{"compound": "Y2Rh5P2", "space_group": "P4/mmm", "system": "neutral P vacancy, 36-atom cell, from the pure elements", "method": "PET-OMAD-S (machine-learned potential)", "formation energy [eV]": 3.55}
{"compound": "monoclinic Ir3Ni5Si8", "space_group": "Cm", "system": "neutral vacant Si site (Va_Si) (site 5 of 6), 32-atom cell, from the pure elements", "method": "GGA-PBEsol", "formation energy [eV]": 2.96}
{"compound": "FePtPdNi", "space_group": "Amm2", "system": "neutral Ni vacancy (site 1 of 2), 32-atom cell, from the pure elements", "method": "r2SCAN meta-GGA", "formation energy [eV]": 1.43}
{"compound": "tetragonal CrFe2GaC", "space_group": "P4/mmm", "system": "neutral vacant Cr site (Va_Cr), 30-atom cell, from the pure elements", "method": "r2SCAN+rVV10", "formation energy [eV]": 1.25}
{"compound": "Fe2NiGa", "space_group": "F-43m", "system": "neutral Fe-on-Ga antisite, 32-atom cell, from the pure elements", "method": "SevenNet-l3i5 (machine-learned potential)", "formation energy [eV]": 0.35}
{"compound": "tetragonal FeNiZn2", "space_group": "P4mm", "system": "neutral Fe-on-Zn antisite defect (Fe_Zn) (next to 4 Ni and 8 Zn), 32-atom cell, from the pure elements", "method": "GGA-PBEsol", "formation energy [eV]": 0.61}
{"compound": "Ta2Ru", "space_group": "Cmcm", "system": "neutral Ta vacancy (next to 4 Ru and 10 Ta), 36-atom cell, Ru-rich", "method": "BEEF-vdW", "remark": "doubtful: it includes the strain energy of another functional's geometry", "formation energy [eV]": 1.94}
{"compound": "V2PdAgS4", "space_group": "P-3m1", "system": "neutral Pd-on-Ag antisite, 32-atom cell, from the pure elements", "method": "PET-OMat-S (machine-learned potential)", "formation energy [eV]": -0.29}